Simulation summary

Compound  Case  Method  Remark  Core-level Nb 3d binding-energy shift (relative to Nb on Hf's site at charge +1) [eV]
monoclinic hafnia  Lu–Nb complex (Lu<sub>Hf</sub>–Nb<sub>Hf</sub>), charge 0, atom: Nb with 7 O at 1.89 to 2.25 Å, part of the defect  HSE06 ΔSCF on r²SCAN geometries  such values missed their lab check, which had only other elements  -0.31